Task: estimate the DFT (r2SCAN) result for Mn2Rh3Ge (P63/mmc) (with the lattice vectors of Mn2Co3Ge).
Answer: magnetization M 1.36 μB per atom

Q: What does r²SCAN-L give for YInRu2O7 (Imma) (remark: not the ground state)?
A: The average DOS within approximately ±0.4 eV of the Fermi level is 0.516 states/eV per atom, the spin polarisation near the Fermi level is -20.54 % and the maximum atom-resolved spin moment is 1.537 μ_B.

Task: estimate the DFT (PBEsol) result for TaNbCo3Ni3 (Amm2).
Answer: volume 11.7 Å³ per atom

Q: What does rMS-RPBEl give for a freestanding sheet of PbFI (in-plane uniaxial ε = +2%, ⊥ shortest lattice translation, other dimensions kept constant)?
A: The ionization potential (IP) is 6.52 eV.